First-principles data

When a Si₂Ge≡Ge• centre near the SiO₂/relaxed Si₀.₅Ge₀.₅(001) interface (1.4 Å into the Si0.5Ge0.5 from interface 1, total charge +1, reaction: Ge-H + H on an anion → bare Ge + H2) is calculated with HSE06 hybrid DFT (remark: one path at one site in one model; the reactants have a lower arrangement; this method missed its lab check), the forward barrier is 0.14 eV and the reaction energy (final less initial state) is -0.25 eV.
We ran r2SCAN+rVV10 on V_O near the interface of orthorhombic Hf₀.₅Zr₀.₅O₂ with its (100) face on amorphous SiO₂ (0.3 Å into the orthorhombic Hf0.5Zr0.5O2 from interface 2, total charge 0, reaction: the O vacancy + H2 → 2 H on its cations) (remark: one path at one site in one model; may include a change elsewhere in the stack; not checked against measurements) and found that its forward barrier is 0.93 eV, its reverse barrier is 1.38 eV and its reaction energy (final less initial state) is -0.45 eV.
When a C dangling bond (backed by three Si, a C adatom over a second-layer C) near the interface of SiO2 on the polar faces of 4H-SiC (0.5 Å into the amorphous SiO2 from interface 1, the Si face, (0001), of 4H-SiC against SiO2, total charge 0, reaction: among the atoms of C• + H2O, a step that breaks Si-C and O-H and forms C-H) is calculated with LC-ωPBE (remark: one path at one site in one model; a more direct path may be much lower; the start is hardly a minimum; not checked against measurements), the forward barrier is 0.02 eV.
We ran r2SCAN+rVV10 on a regular Hf-O bond near the interface of HfO2 on Ge(001) (1.8 Å into the amorphous HfO2 from interface 1, the upper (001) face of Ge against HfO2, total charge 0, reaction: among the atoms of Hf-O + HF, a step that breaks O-Hf, O-Hf, O-Hf, O-Hf, Hf-O and O-H and forms O-Hf and O-H) (remark: one path at one site in one model; a more direct path may be much lower; not checked against measurements) and found that its forward barrier is 1.89 eV and its reverse barrier is 2.44 eV.
We ran HISS on an O dangling bond (backed by one Si) near the interface of SiO2 on Si0.75Ge0.25(110) strained to Si (5.7 Å into the amorphous SiO2 from interface 1, total charge 0, reaction: O-H → bare O + H on a nearby anion) (remark: one path at one site in one model; not checked against measurements) and found that its forward barrier is 2.72 eV, its reverse barrier is 0.14 eV and its reaction energy (final less initial state) is 2.58 eV.
We ran HSE06 hybrid DFT on a Ge2Si≡Si• center near the interface of HfO₂/SiO₂ with Si₀.₇₅Ge₀.₂₅(001) coherently strained to Si (0.6 Å into the Si0.75Ge0.25 from interface 4, the lower (001) face of Si0.75Ge0.25 against SiO2, total charge +1, reaction: Si-H → H in one of that atom's back bonds) (remark: one path at one site in one model; a carrier stays in the bands, so the reacting atoms have another charge; this method missed its lab check) and found that its forward barrier is 1.56 eV, its reverse barrier is 0.24 eV and its reaction energy (final less initial state) is 1.32 eV.
When Si dangling bond (Ge, O, Si back bonds) near the interface in HfO₂/SiO₂/Si₀.₅Ge₀.₅(001) strained to match Si (0.4 Å into the Si0.5Ge0.5 from interface 4, the lower (001) face of Si0.5Ge0.5 against SiO2, total charge -1, reaction: Si-H + H in a bond of the channel → bare Si + H2) is calculated with r2SCAN meta-GGA (remark: one path at one site in one model; the bonds that change differ from those named; the same calculation in HSE06 missed its lab check), the forward barrier is 1.40 eV, the reverse barrier is 0.54 eV and the reaction energy (final less initial state) is 0.86 eV.
We ran HISS on an N vacancy near the Si₃N₄/polar-Al₀.₂₅Ga₀.₇₅N interfaces (3.4 Å into the amorphous Si3N4 from interface 1, the metal face, (0001), of Al0.25Ga0.75N against Si3N4, total charge +1, reaction: the N vacancy + H2 → 2 H on its cations) (remark: one path at one site in one model; not checked against measurements) and found that its forward barrier is 0.80 eV, its reverse barrier is 1.87 eV and its reaction energy (final less initial state) is -1.08 eV.
When an N dangling bond (backed by three Ga) near the interface of SiO2 on the polar faces of GaN (0.9 Å into the GaN from interface 2, the N face, (000-1), of GaN against SiO2, total charge 0, reaction: N-H + H′2 → N-H′ + HH′) is calculated with r2SCAN meta-GGA (remark: one path at one site in one model; not checked against measurements), the forward barrier is 2.44 eV, the reverse barrier is 2.44 eV and the reaction energy (final less initial state) is 0.00 eV.
When an oxygen vacancy (V_O) in the vicinity of the β-Ga₂O₃(-201)/amorphous SiO₂ interface (0.4 Å into the amorphous SiO2 from interface 1, total charge +2, reaction: H in the O vacancy + H on a nearby anion → the vacancy + H2) is calculated with HISS (remark: one path at one site in one model; an end point may not be fully relaxed; more than one step, with one saddle converged; the reactants have a lower arrangement; not checked against measurements), the forward barrier is 0.63 eV.
We ran HSE06 hybrid DFT on a near-interface Si dangling bond with two O and one Si back-bonds at SiO₂ on Si(111) (1.4 Å into the amorphous SiO2 from interface 1, total charge 0, reaction: Si-H + H2O → Si-OH + H2) (remark: one path at one site in one model; not checked against measurements) and found that its forward barrier is 1.63 eV, its reverse barrier is 2.09 eV and its reaction energy (final less initial state) is -0.46 eV.
We ran HISS on the •As(Ga2As) dangling bond near the Al₂O₃/GaAs(001) interface with As termination (1.2 Å into the GaAs from interface 1, the upper As-terminated (001) face of GaAs against Al2O3, total charge 0, reaction: As• + HF → As-F + H) (remark: one path at one site in one model; the dangling bond's spin starts on another atom; the released atom ends up bonded, not free; an end point may not be fully relaxed; more than one step, with one saddle converged; the path dips below its start; not checked against measurements) and found that its forward barrier is 2.23 eV.
We ran HSE06 hybrid DFT on V_O near the amorphous-Al₂O₃/ZnO(11-20) interface (2.3 Å into the ZnO from interface 1, total charge 0, reaction: the O vacancy + H2 → 2 H on its cations) (remark: one path at one site in one model; more than one step, with one saddle converged; not checked against measurements) and found that its forward barrier is 0.27 eV and its reverse barrier is 1.46 eV.
We ran RPBE on an O vacancy near the interface of amorphous HfO2 on amorphous SiO2 (model 2) (1.8 Å into the amorphous HfO2 from interface 1, total charge 0, reaction: among the atoms of the O vacancy + H2, a step that breaks Hf-O, Hf-O, Hf-H, Hf-H, Hf-O and Hf-O and forms Hf-H, Hf-H, Hf-O and Hf-H) (remark: one path at one site in one model; a more direct path may be much lower; not checked against measurements) and found that its forward barrier is 0.43 eV and its reverse barrier is 1.01 eV.
When a triply O-backbonded Ge dangling bond near the interface of nitrogen-incorporated GeO₂ on Ge(001) (5.1 Å into the amorphous GeO2 from interface 1, total charge 0, reaction: Ge• + H2O → Ge-OH + H) is calculated with RPBE (remark: one path at one site in one model; the released atom ends up bonded, not free; not checked against measurements), the forward barrier is 1.74 eV, the reverse barrier is 1.40 eV and the reaction energy (final less initial state) is 0.34 eV.
We ran RPBE on an O dangling bond (backed by two Al) near the interface of amorphous Al2O3 on monolayer MoS2 (1.2 Å into the amorphous Al2O3 from interface 1, total charge 0, reaction: O-H → bare O + H on a nearby anion) (remark: one path at one site in one model; not checked against measurements) and found that its forward barrier is 0.10 eV.